Calculations on a surface Hf atom (bonded to 7 O, and to F of the adsorbate; 2.4 Å below the adsorbate-free surface's top heavy atom) beside reacted XeF2 (split into Xe (with no bond to the surface) and 2 × F (on Hf)) on hydroxylated m-HfO2(-111) with 2.3 terminal OH, 2.3 bridging OH and 2.3 H2O per nm² (areal coverage of 0.76 per square nanometer) with PBEsol ΔSCF on r2SCAN+rVV10 geometries (remark: its lab check passed, but had no case like this; its calibration, in a metal, may not carry over; other products may be lower; less sure for a transition metal in a compound) yield a Hf 4f7/2 core-level binding energy (CLBE, from the surface's pre-adsorption vacuum level, aligned to one measured peak) of 20.99 eV.